Computed values

With optB88-vdW on rev-vdW-DF2 geometries, we obtain for an ordered monolayer of the carboxylic acid C7H6O2 (R-COOH → RCOO* + ½ H2, R = phenyl) on bare W(110) surface (3.54 molecules per nm², 1 per cell) (remark: this kind of calculation missed its lab check; such changes were mostly too negative; noisy by about 0.05 eV; a carboxylate has bent over, and binds through its carbon too) a work function difference (coated minus uncoated) of -0.61 eV.
Calculations on an ordered monolayer of the sulfonic acid C6H6O3S (R-SO3H → RSO3* + H*, R = phenyl, H* on a surface anion) on bare α-Al2O3(0001) slab (3.41 molecules per nm², 2 per cell) with optB88-vdW on rev-vdW-DF2 geometries (remark: this kind of calculation missed its lab check; such changes were mostly too negative) yield a WF shift vs. uncoated substrate (flat-band vacuum-level step) of -0.59 eV.
Calculations on an ordered monolayer of the sulfonic acid C8H18O3S (R-SO3H → RSO3* + ½ H2, R = octyl) on bare Mo(110) surface (3.58 molecules per nm², 1 per cell) with optB88-vdW on rev-vdW-DF2 geometries (remark: this kind of calculation missed its lab check; such changes were mostly too negative; noisy by about 0.05 eV) yield a work function difference (coated minus uncoated) of -2.71 eV.
Calculations on an ordered monolayer of the amine C18H39N (R-NH2 → RNH2*, R = octadecyl) on bare Cu(100) surface (3.94 molecules per nm², 1 per cell) with BEEF-vdW on rev-vdW-DF2 geometries (remark: this kind of calculation missed its lab check; such changes were mostly too negative) yield a work function difference (coated minus uncoated) of -2.36 eV.